Calculated properties

α-cristobalite SiO2(101) with 4.9 single silanols per nm², band of the rock of CH2 bonded to C and Mo (mixed with the rock of CH3 bonded to C; one mode per cell) at the reacting site after the step O-MoCl4* + BEt3 → O-MoEtCl3* + BEt2Cl (earlier: MoCl5 binds at O-H and loses Cl as HCl), 1.6 nm² cell
functional: rev-vdW-DF2
remark: such values missed their lab check in r2SCAN+rVV10; the product may have lower forms
harmonic wavenumber: 744 cm-1

AlIr (space group Pm-3m), nearest-neighbor Vac_{Al}–N_{i} pair
functional: r2SCAN
remark: only metastable, as the same atoms are lower as a pair
relaxation volume (216-site supercell): 0.3 Å³
distance from the defect atom to the nearest Al atom: 1.80 Å
distance from the N defect atom to the center of the vacant site: 1.44 Å
Bader charge of the N defect atom: -1.41 e

monoclinic HfO2, nearest-neighbor S_{O}–S_{O} pair, most favourable atomic arrangement for each defect charge
functional: r2SCAN
remark: the supercell may bias an open shell's anisotropy; not checked against measurements
lowest principal value of the elastic dipole (positive if it expands the crystal) (charge -1, Fermi level at the valence band top): 3.0 eV
middle principal value of the elastic dipole (positive if it expands the crystal) (charge -1, Fermi level at the valence band top): 25.1 eV
highest principal value of the elastic dipole (positive if it expands the crystal) (charge -1, Fermi level at the valence band top): 32.5 eV

an Al vacancy near the interface of SiO2 on the polar faces of Al0.25Ga0.75N, 5.9 Å into the Al0.25Ga0.75N from interface 1, the metal face, (0001), of Al0.25Ga0.75N against SiO2, at a site bonded to 4 N
functional: HSE06
remark: one site in one model; shallow levels aren't counted; the defect moves or rebonds away from this site; includes a wider rearrangement of the stack; a broken-symmetry spin state
stable charge with the Fermi level at the VBM of Al0.25Ga0.75N: 4 e
stable charge with the Fermi level at the CBM of Al0.25Ga0.75N: -3 e